HSE06, of the electrons alone, at long wavelengths gives Y2HfO5 (Cmcm) an optical anisotropy Δn of 0.041 and an index of refraction (n) of 1.836.